Calculated properties

crystal & symmetry & theory & remark & result \\
\hline
Fe6GaGe & P4/mmm & rSCAN & - & volume 12.2 Å^3/atom \\
Ga3Sn5 & Pmmm & MS-PBEl & doubtful & DOS within ~0.2 eV of EF 0.434 states/eV per atom \\